Calculated properties

compound  symmetry  method  remark  result
Mg2Cd5Te7  Imm2  vdW-DF2  -  hole effective mass m_h* harmonically averaged over directions 0.218 m₀
Al1 In1 P2  R3m  LDA  without LO-TO splitting  top zone-centre optical mode 447 cm-1
Ga1 Mn2 Re1  Fm-3m  MACE-MPA-0 (machine-learned potential)  -  lowest zone-centre optic mode frequency (negative when imaginary) 163.0 cm-1
RbAu3Te2  P-3m1  PBEsol  doubtful: two programs disagree under PBEsol  theoretical minimum direct band gap 1.494 eV
Sn4GeSi3  R3m  MS2  doubtful  electronic density of states near the Fermi level (within about 0.2 eV) 0.200 states/eV per atom
Au2 Hf1  I4/mmm  RPA@r²SCAN  -  heat of formation -0.54 eV per atom
Li1 S2 Y1  I4_1/amd  PBEsol  -  theoretical E_gap 1.79 eV
BaAg2Te2  I4/mmm  PET-OMat-S+D3(BJ) (machine-learned potential)  -  average volume per atom 28.3 Å³/atom
Br2 H5 N1  Imm2  AFQMC  -  cohesive energy (E_coh) 2.928 eV per atom
Al1 As3 B2 In1 P1  Cm  mBJ  -  hole effective mass m_h* harmonically averaged over directions 0.284 m₀
Ca6 F1 N1 Pb1 Sn1  F-43m  SevenNet-0 (machine-learned potential)  -  G_VRH 16.58 GPa; VRH Young's modulus 43.96 GPa; highest Gamma-point phonon wavenumber of the calculated cell 376.8 cm-1; mixing enthalpy with respect to Fm-3m Ca6Pb2NF and Fm-3m Ca6Sn2NF -0.760 meV/atom; Hill-averaged Poisson ratio 0.326; longitudinal acoustic velocity (polycrystalline average) 3.949 km/s
Al3 As1 In4 N6  R3m  r2SCAN  -  electronic density of states near the Fermi level (within about 0.4 eV) 0.044 states/eV per atom